Calculated properties

## SnSi₆C₇ [No. 160], ε_biax = -1% in the (11-20) plane
GFN1-xTB (tight binding) results
remark: doubtful
electron effective mass m*: 0.70 m₀